DFT results

Formula & System & Functional & Remark & Result \\
\hline
CH$_{3}$CH$_{2}$CH$_{2}$ on Si/Ti-terminated Ti$_{5}$Si$_{3}$(0001) & - & rev-vdW-DF2 & the program warned about an electronic state & d(C_ads–Ti_surf), shortest 2.33 Å; d(H_ads–Ti_surf), shortest 1.99 Å; longest C–C bond in the adsorbed species 1.54 Å; C-H bond length of the adsorbed species 1.14 Å \\
CH$_{3}$C(CH$_{3}$)CH$_{3}$ on N/Ti-terminated TiN(100) & - & rev-vdW-DF2 & - & d(C_ads–Ti_surf), shortest 2.26 Å; C–C bond length in the adsorbate 1.53 Å \\
cyclo[CH2CH2CH2CHCHCH] adsorbed on Si-terminated C49-TiSi2(021) (axes a < c < b) & - & rev-vdW-DF2 & the surface itself rearranges & d(C_ads–Ti_surf), shortest 2.36 Å; d(C_ads–Si_surf), shortest 1.97 Å; d(H_ads–Ti_surf), shortest 2.11 Å; longest C–C bond in the adsorbed species 1.55 Å \\
CH$_{2}$N adsorbed on the Si-terminated TiSi(210) surface (b < c < a) & - & rev-vdW-DF2 & - & d(C_ads–Ti_surf), shortest 2.22 Å; d(N_ads–Si_surf), shortest 1.80 Å; d(N_ads–Ti_surf), shortest 2.05 Å; longest C-H bond length in the adsorbate 1.10 Å; C-N bond length of the adsorbed species 1.39 Å \\
Ru(EtCp)2 adsorbed on bare rutile TiO2(110) & coverage 0.87 per nm², intact & r²SCAN+rVV10 & - & length of the shortest adsorbate-to-surface C-Ti bond 2.73 Å; largest change in ruthenium-carbon bond length on adsorption -0.015 Å; largest C-C bond length change upon adsorption 0.015 Å \\
AlMe3 adsorbed on bare tetragonal SrTiO3(001), TiO2-ended & coverage 0.83 per nm², intact & r²SCAN+rVV10 & the real surface's reconstruction is left out; at best metastable, as a reacted form is lower in r2SCAN+rVV10 & length of the shortest adsorbate-to-surface C-Ti bond 2.39 Å; length of the shortest adsorbate-to-surface Al-O bond 1.80 Å; largest change in aluminum-carbon bond length on adsorption 0.134 Å \\
CH$_{2}$CH adsorbed on Al-terminated γ-TiAl(110) & - & rev-vdW-DF2 & - & d(C_ads–Ti_surf), shortest 2.17 Å; d(C_ads–Al_surf), shortest 2.07 Å; d(H_ads–Ti_surf), shortest 1.88 Å; longest C-H bond length in the adsorbate 1.16 Å; C–C bond length in the adsorbate 1.49 Å \\
HCO adspecies on the Al termination of Al$_{3}$Ti(110) & - & rev-vdW-DF2 & - & d(C_ads–Ti_surf), shortest 2.08 Å; d(C_ads–Al_surf), shortest 2.18 Å; d(O_ads–Al_surf), shortest 1.88 Å; C-H bond length of the adsorbed species 1.10 Å; C-O bond length of the adsorbed species 1.50 Å \\
CoCp(CO)2 adsorbed on bare Ti(0001) & non-dissociative adsorption, θ = 0.84 nm⁻² & r²SCAN+rVV10 & partly dissociated, with a bond stretched by over 18%; may include a change of the slab's magnetic state; the slab's magnetism is unchecked; the slab's magnetism is probably much exaggerated & length of the shortest adsorbate-to-surface C-Ti bond 2.03 Å; length of the shortest adsorbate-to-surface Co-Ti bond 2.43 Å; length of the shortest adsorbate-to-surface O-Ti bond 2.01 Å; largest change in cobalt-carbon bond length on adsorption 0.763 Å; largest change in carbon-oxygen bond length on adsorption 0.269 Å; largest C-C bond length change upon adsorption 0.133 Å \\